Simulation summary

TlSbS2 (Cm) was studied in r2SCAN, averaged at 300 K, where its average effective mass of holes equals 0.30 m0.